DFT results

| compound | space group | theory | isotropic Migdal–Eliashberg critical temperature [K] | experiment |
|---|---|---|---|---|
| Ba-Sr compound Ba2Sr | Cmcm | isotropic Eliashberg theory in PBEsol | 0.0 | - |
| Ca-Pd compound Ca2Pd | Fm-3m | isotropic Eliashberg theory in PBEsol | 0.0 | - |
| 1T-Ta2CS2 | P-3m1 | isotropic Eliashberg theory in PBEsol | 1.2 | - |
| lithium silver silicide Li5AgSi2 | P-4m2 | isotropic Eliashberg theory in r²SCAN | 0.5 | - |
| YRhSn | P-62m | isotropic Eliashberg theory in PBEsol | 0.9 | - |
| strontium niobium oxide SrNbO3 | Pnma | isotropic Eliashberg theory in PBEsol | 0.0 | - |
| Sc-Os compound Sc2Os | I4/mmm | isotropic Eliashberg theory in PBEsol | 0.0 | - |
| magnesium palladium silicide Mg2PdSi2 | I41/amd | isotropic Eliashberg theory in PBEsol | 2.5 | - |
| Ac2PI | R-3m | isotropic Eliashberg theory in PBEsol | 0.0 | - |
| rock-salt thorium monophosphide | - | isotropic Eliashberg theory in PBEsol | 0.0 | - |
| hafnium titanium nitride HfTi2N3 | Immm | isotropic Eliashberg theory in PBEsol | 7.8 | - |
| titanium technetium antimonide TiTcSb | I4/mmm | isotropic Eliashberg theory in r²SCAN | 2.6 | - |
| Ti5N4H | R-3m | isotropic Eliashberg theory in r²SCAN | 19.0 | - |
| bismuth palladium telluride BiPdTe | P-3m1 | isotropic Eliashberg theory in PBEsol | 1.2 | BiPdTe (P213): superconducting temperature 1.2 K |
| lanthanum silicide La3Si4 | Immm | isotropic Eliashberg theory in PBEsol | 3.3 | - |
| thorium tin selenide ThSnSe | P4/nmm | isotropic Eliashberg theory in PBEsol | 0.0 | - |
| silver aluminum oxide Ag5AlO2 | P-3m1 | isotropic Eliashberg theory in PBEsol | 0.0 | - |
| scandium molybdenum boride ScMo3B4 | Pmm2 | isotropic Eliashberg theory in r²SCAN | 0.0 | - |
| Rh-Hg-Bi compound Rh2HgBi3 | Fmm2 | isotropic Eliashberg theory in PBEsol | 0.4 | - |
| silver antimonide Ag3Sb | Pmm2 | isotropic Eliashberg theory in PBEsol | 1.0 | - |
| NaPo | P63/mmc | isotropic Eliashberg theory in PBEsol | 1.2 | - |
| Tc-Ir compound TcIr7 | Fm-3m | isotropic Eliashberg theory in PBEsol | 0.8 | - |
| YMgPb | I4/mmm | isotropic Eliashberg theory in PBEsol | 0.0 | - |
| zirconium bismuth antimonide Zr6BiSb | Pm-3 | isotropic Eliashberg theory in PBEsol | 12.0 | - |